{"compound": "CuNi₅Sb₂", "space_group": "No. 139", "method": "RPA@r2SCAN", "ΔH_mix relative to Ni₃Sb (Pm-3m) and Cu₃Sb (Pm-3m) [meV per atom]": 12.75}